DFT results

We ran MACE-MPA-0 (machine-learned potential) on Ba4P2S (space group Cmce, orthorhombic) and found that its E_f is -1.13 eV/atom.
We ran PET-OMat-S (machine-learned potential) on Ag2ZnGeTe4 (space group I-42m) and found that its E_f is -0.17 eV/atom.
We ran r²SCAN on magnesium nitride (Mg3N2) (space group P63/mmc, hexagonal) and found that its E_f is -0.85 eV/atom. As measured, Mg3N2 (Ia-3) has a formation enthalpy of -461.1 kJ/mol, or -0.9558 eV/atom (298 K).
We ran DFT-LDA on TiTaNb (space group I4mm) and found that its E_f is 0.04 eV/atom.
We ran r2SCAN+rVV10 on Cd2GeTe4 (space group I-4, tetragonal) (remark: doubtful: it includes the strain energy of another functional's geometry) and found that its E_f is -0.30 eV/atom.
We ran r2SCAN+D3(BJ)-ATM on Rb2AgRhH6 (space group P-3m1) and found that its E_f is -0.30 eV/atom.
We ran RPA@PBEsol on ScCo3B (space group Pm-3m, cubic) (remark: doubtful: it includes the strain energy of another functional's geometry) and found that its E_f is -0.30 eV/atom.
When TaNiCu2 (space group P4mm, tetragonal) is calculated with GGA-PBEsol, the E_f is -0.02 eV/atom.